Calculated properties

SnVO3F (space group Pmn21) | r2SCAN+rVV10 | mean atomic volume 11.4 Å³/atom
(100) Th2COTe surface (space group Cccm), terminated at a different atomic plane | r2SCAN+rVV10 (remark: may be polar) | surface energy per unit area 1.61 J/m^2